| Compound | Space group | Functional | Result |
|---|---|---|---|
| C16H28N2O5 | #1 | r2SCAN+rVV10 | conduction-band density-of-states effective mass 8.9 mₑ; effective conduction band density of states (300 K) 6.6e+20 per cm³; spacing of the two lowest CBs 0.63 eV; m*_DOS,h 19 mₑ; Nv at 300 K 2.1e+21 per cm³; energy separation between the two highest valence bands 0.45 eV |
| C7H7BrO | #4 | r2SCAN+rVV10 | conduction-band density-of-states effective mass 1.7 mₑ; effective conduction band density of states (300 K) 5.6e+19 per cm³; spacing of the two lowest CBs 0.12 eV; hole effective mass 2.9 mₑ; m*_DOS,h 7.1 mₑ; Nv at 300 K 4.7e+20 per cm³ |